First-principles data

formula  symmetry  theory  mean distance from the Pt site to its 6 nearest neighbours [Å]
monoclinic TiZrPtSe6  Cm, No. 8  r2SCAN+rVV10  2.541
monoclinic MoPtO4  P2/c, No. 13  r2SCAN  2.089
monoclinic PtNiGe2  P2_1/m, No. 11  r2SCAN  2.571
monoclinic PtNb3O8  Cm, No. 8  r2SCAN  2.304